Crystal	Space group	System	Method	Remark	Result
AlHf	Cmcm, no. 63	interstitial C atom neighboring a vacant Hf site	RPBE + defect scattering theory	not checked against measurements; only metastable, as the same atoms are lower as a pair	Δρ$_{0}$,avg/c in the dilute limit 48.8 μΩ cm per at.%
calcium monosilicide (CaSi)	Cmcm, no. 63	interstitial N atom neighboring a vacant Ca site	PBEsol + defect scattering theory	not checked against measurements	Δρ$_{0}$,avg/c in the dilute limit 62.1 μΩ cm per at.%
titanium disilicide (TiSi$_{2}$)	Fddd, no. 70	interstitial H atom neighboring a vacant Ti site, lattice parameters ordered a < b < c	PBEsol + defect scattering theory	not checked against measurements	Δρ$_{0}$,avg/c in the dilute limit 30.9 μΩ cm per at.%
W5Si3	I4/mcm	added W atom, having taken the site of one Si, which it pushed off	RPBE + defect scattering theory	not checked against measurements; less reliable, as a host atom has left its site; spin-orbit coupling would change it	Δρ$_{0}$,avg/c in the dilute limit 127 μΩ cm per at.%
cobalt disilicide (CoSi$_{2}$)	Fm$\bar{3}$m, no. 225	additional atom of palladium, on a Co site, having kicked out the Co atom	PBEsol + defect scattering theory	not checked against measurements; less reliable, as a host atom has left its site	residual resistivity increase per at.% of defects, dilute limit 11.2 μΩ cm per at.%
Al$_{3}$Li	Pm$\bar{3}$m, no. 221	interstitial Cl atom	LAK + defect scattering theory	not checked against measurements; less reliable, as a host atom has left its site	residual resistivity increase per at.% of defects, dilute limit 14.1 μΩ cm per at.%
AlPd	P2$_{1}$3, no. 198	interstitial O atom neighboring a vacant Al site	r2SCAN + defect scattering theory	not checked against measurements; only metastable, as the same atoms are lower as a pair	residual resistivity increase per at.% of defects, dilute limit 67.3 μΩ cm per at.%
gold dialuminide (AuAl$_{2}$)	Fm$\bar{3}$m, no. 225	O at a vacancy of Au near Au on Al's site	r2SCAN + defect scattering theory	not checked against measurements; spin-orbit coupling would change it	residual resistivity increase per at.% of defects, dilute limit 19.1 μΩ cm per at.%
Nb3Al	Pm-3n	O at a vacancy of Nb near Nb on Al's site	PBEsol + defect scattering theory	not checked against measurements; the lattice has imaginary phonons in one or more functionals; may not be converged with the cell's size; may depend on the cell's size	residual resistivity increase per at.% of defects, dilute limit 57.5 μΩ cm per at.%
NiSi	Pnma	added Cl atom, having taken the site of one Si, which it pushed off	PBEsol + defect scattering theory	not checked against measurements; less reliable, as a host atom has left its site; another form has nearly the same energy	Δρ$_{0}$,avg/c in the dilute limit 51.0 μΩ cm per at.%
Al$_{2}$Ti	Cmmm, no. 65	interstitial N atom neighboring a vacant Al site, Al vacancy at the 4j site, setting with a < b	r2SCAN + defect scattering theory	not checked against measurements	Δρ$_{0}$,avg/c in the dilute limit 33.8 μΩ cm per at.%; specific residual resistivity along the a axis (dilute limit) 26.4 μΩ cm per at.%; specific residual resistivity along the b axis (dilute limit) 32.7 μΩ cm per at.%; specific residual resistivity along the c axis (dilute limit) 42.3 μΩ cm per at.%
zirconium disilicide (ZrSi$_{2}$)	Cmcm, no. 63	rearranged defect that replaces one Zr with B	r2SCAN + defect scattering theory	not checked against measurements; less reliable, as a host atom has left its site	Δρ$_{0}$,avg/c in the dilute limit 37.0 μΩ cm per at.%; specific residual resistivity along the a axis (dilute limit) 28.2 μΩ cm per at.%; specific residual resistivity along the b axis (dilute limit) 59.7 μΩ cm per at.%; specific residual resistivity along the c axis (dilute limit) 23.2 μΩ cm per at.%
Al$_{8}$Mo$_{3}$	C2/m, no. 12	interstitial N atom neighboring a vacant Al site, Al vacancy on Wyckoff 4i, NN Al at 2.68 Å, β = 101°	PBEsol + defect scattering theory	not checked against measurements; only the initial slope, as a whole at.% may add far less	Δρ$_{0}$,avg/c in the dilute limit 1390 μΩ cm per at.%
scandium trialuminide (Al$_{3}$Sc)	Pm$\bar{3}$m, no. 221	interstitial O atom neighboring a vacant Al site, in a hole beside the vacant site	RPBE + defect scattering theory	not checked against measurements	residual resistivity increase per at.% of defects, dilute limit 19.2 μΩ cm per at.%
AuAl	P21/m	interstitial O next to a vacancy of Al, vacancy on the 2e Al site whose nearest neighbor is Au at 2.59 Å, cell with β = 92°	r2SCAN + defect scattering theory	not checked against measurements; only metastable, as the same atoms are lower as a pair	Δρ$_{0}$,avg/c in the dilute limit 29.3 μΩ cm per at.%; specific residual resistivity along the a axis (dilute limit) 43.5 μΩ cm per at.%; specific residual resistivity along the b axis (dilute limit) 28.3 μΩ cm per at.%; specific residual resistivity along the c axis (dilute limit) 15.9 μΩ cm per at.%
LiAl	Fd-3m	interstitial N next to a vacancy of Li	r2SCAN + defect scattering theory	not checked against measurements; only metastable, as the same atoms are lower as a pair	residual resistivity increase per at.% of defects, dilute limit 212 μΩ cm per at.%
titanium trialuminide (Al$_{3}$Ti)	I4/mmm, no. 139	additional atom of titanium, on the Al sublattice, displacing the host Al, D0_22 type	RPBE + defect scattering theory	not checked against measurements; a host atom left its site as it relaxed	Δρ$_{0}$,avg/c in the dilute limit 33.9 μΩ cm per at.%
nickel disilicide (NiSi$_{2}$)	Fm$\bar{3}$m, no. 225	Al on Si's site near Si on Ni's site	RPBE + defect scattering theory	not checked against measurements; the real crystal may never be dilute in its defects	residual resistivity increase per at.% of defects, dilute limit 15.3 μΩ cm per at.%
zirconium trialuminide (Al$_{3}$Zr)	I4/mmm, no. 139	interstitial F atom neighboring a vacant Zr site, Strukturbericht D0_23	RPBE + defect scattering theory	not checked against measurements	Δρ$_{0}$,avg/c in the dilute limit 62.1 μΩ cm per at.%
aluminium (Al)	Fm$\bar{3}$m, no. 225	interstitial B atom neighboring a vacancy	r2SCAN + defect scattering theory	-	residual resistivity increase per at.% of defects, dilute limit 3.96 μΩ cm per at.%
lutetium monosilicide (LuSi)	Cmcm, no. 63	interstitial C atom neighboring a vacant Lu site, in a hole beside the vacant site	PBEsol + defect scattering theory	not checked against measurements; probably only metastable against splitting into two defects	Δρ$_{0}$,avg/c in the dilute limit 76.2 μΩ cm per at.%
Al$_{6}$Re	Cmcm, no. 63	interstitial O atom neighboring a vacant Al site, vacancy on the 8f Al site, in a hole beside the vacant site	LAK + defect scattering theory	not checked against measurements; only the initial slope, as a whole at.% may add far less	Δρ$_{0}$,avg/c in the dilute limit 74.9 μΩ cm per at.%
Al$_{3}$Pt$_{2}$	P$\bar{3}$m1, no. 164	interstitial O atom neighboring a vacant Al site, vacancy at the 1a Wyckoff position of Al	PBEsol + defect scattering theory	not checked against measurements; only metastable, as the same atoms are lower as a pair	Δρ$_{0}$,avg/c in the dilute limit 37.6 μΩ cm per at.%